First-principles data

- Ta2PtSe7 (C2/m): r2SCAN+rVV10 sliding energy barrier 3.62 meV Å⁻², barrier height for layer gliding (at the higher-barrier gap where there are two) 3.62 meV Å⁻²
- In4As3P (Pmm2): the study of doping limits (r2SCAN+rVV10, against HSE06's band edges) p-type dopability limit above the valence band edge -0.52 eV, n-type doping limit below the conduction band minimum -1.06 eV
- (010)-oriented ordered CdTe0.75Se0.25 surface (Pmm2, orthorhombic): DFT (r2SCAN) specific surface energy 0.3 J m-2
- (01-15)-oriented AlBiCdTe surface (R3m, rhombohedral): DFT (r2SCAN) (remark: may be polar) specific surface energy 0.5 J m-2
- S4Sc2Sr (Pnma, orthorhombic): r2SCAN, averaged at 300 K, over all directions direction-averaged hole mass 0.81 m₀
- K2HfSe3 (C2/m): r2SCAN+rVV10 formation enthalpy -1.6 eV/atom
- B2Fe2Ir (P4/mbm, tetragonal): DFT (r2SCAN) ρ 11.00 g/cm^3, energy relative to the most stable decomposition products 88 meV per atom, E_coh per atom 5.92 eV/atom, electronic DOS g(EF) 0.53 per eV per atom
- Co9NbTa2 (R-3m, rhombohedral): DFT (r2SCAN) ρ 11.50 g/cm^3, energy relative to the most stable decomposition products 28 meV per atom, E_coh per atom 5.47 eV/atom, electronic DOS g(EF) 0.74 per eV per atom
- pyrite-type CdSe2 (Pa-3, cubic): DD-r2SCANH with spin-orbit coupling calculated VBM–CBM gap 1.6 eV
- GaN2Zr3 (P63/mmc, hexagonal): DFT (r2SCAN) magnetic moment 0.0 μ_B/atom
- ZrN (P63/mmc), (20-21) surface: DFT (r2SCAN) specific surface energy 2.2 J m-2
- Al5Co (I4/mcm, tetragonal): DFT (r2SCAN) formation enthalpy -0.2 eV/atom
- tetradymite (Bi2Te2S) (R-3m): optB86b-vdW magnetic moment 0.0 μ_B/atom
- C3TaTi5 (C2/m, monoclinic): DFT (r2SCAN) average volume per atom 13 Å³ per atom
- PrMgGe (I4/mmm), (001) surface: the study of adsorption in the RPA (on RPBE's orbitals and structures) RPA energy of CO bound to a single surface atom minus that at its lowest-energy other site 0.15 eV
- Ir17La27Zn (P1, triclinic): DFT (r2SCAN) formation enthalpy -0.7 eV/atom
- (11-24)-oriented CrGdO6Te surface (P-31c, trigonal): r2SCAN+U specific surface energy 1.4 J m-2
- (101)-oriented AsTeY surface (Pnma, orthorhombic): r2SCAN+rVV10 electron affinity Eea calculated with a semilocal XC functional 3.88 eV, ionisation energy I at the semilocal level 4.23 eV
- (301)-oriented HgRb2SnTe4 surface (I-42m, tetragonal): DFT (r2SCAN) specific surface energy 0.2 J m-2
- As2GeMg (I-42d, tetragonal), neutral V_{Mg}: DFT (r2SCAN) (remark: unsure) vacancy-induced change in total magnetic moment 0.00 μ_B
- (01-12)-oriented Al2NbTi3 surface (P-3m1, trigonal): DFT (r2SCAN) specific surface energy 2.2 J m-2
- (11-3)-oriented double perovskite BiLaO6Sr2 surface: DFT (r2SCAN) ionization potential (IP) 5.0 eV
- Hf3Ga2Sb (Pbcm), (100) surface: the study of adsorption in HSE06 (starting from r2SCAN's structures) E_ads(H) from HSE06 -0.959 eV, energy of adsorption of CO from the Heyd–Scuseria–Ernzerhof (HSE06) functional -2.03 eV, ΔE_ads(H) − ΔE_ads(CO) (HSE06) 1.08 eV
- HfN6Y5 (C2/m, monoclinic): DFT (r2SCAN) average volume per atom 14 Å³ per atom
- Bi12GeO20 (I23): HSE06 with spin-orbit coupling where it matters, at 300 K electron density-of-states effective mass (HSE06) 1.68 m₀
- Li5Ni2CuN3 (Amm2): DFT (r2SCAN) maximum local magnetic moment 0.45 μ_B, saturation magnetic polarisation Js 0.02 T, absolute spin polarisation at the Fermi level 12 %, energy gain of the FM state over the most stable alternative spin configuration -7 meV per magnetic atom
- Pd2Sr3 (R-3, rhombohedral): DFT (r2SCAN) magnetic moment 0.0 μ_B/atom
- TaO(AsO4) (Pnma): DFT (r2SCAN) bulk modulus 122 GPa
- L12 FePt3: DFT (r2SCAN) G-modulus 96 GPa, Young modulus 254 GPa
- Al5La3O12 (Ia-3d, cubic), Si_{i}: the study of a defect (r2SCAN, against HSE06's band edges) formation energy of the defect with the Fermi level at mid-gap, under growth conditions that favour it 0.68 eV, interstitial formation energy at mid-gap (elemental reference) 0.68 eV
- O4SnZr (Cmmm, orthorhombic): evGW0 from r2SCAN minimum direct band gap (evGW0) 4.59 eV
- Y2Pd6Al (C2/m): r2SCAN+rVV10 average volume per atom 18 Å³ per atom